DFT results

Q: What does r2SCAN-D4//ωB97X-D3(BJ) give for the gas-phase dissociative electron attachment e⁻ + HfCl4(NHMe2) → HfCl3(NHMe2)⁻ + Cl (remark: not checked against measurements)?
A: The thermochemical threshold energy at 0 K is 4.53 eV.